First-principles data

Compound  System  Theory  Remark  In 3d binding energy relative to the average for indium in the defect-free film [eV]
low-density amorphous InGaZnO$_{4}$ (5.53 g/cm³)  In atom (with a share of the trapped electrons; neighbours O at 2.07, 2.15, 2.25 and 2.50 Å; nearest metal In at 2.86 Å; 2.55 Å from the defect) at interstitial H (charge -1; as a hydroxyl; nearest metals Zn at 2.5 Å, Zn at 2.5 Å, In at 2.6 Å, Ga at 2.7 Å and Ga at 2.9 Å)  HSE06 ΔSCF on r2SCAN geometries  not checked against measurements; a learned potential made the glass; metals trap two of the electrons, and in HSE06 such forms are almost never as stable as charge +1; without the cell's charged background, about 0.2 eV higher per unit of positive charge  0.00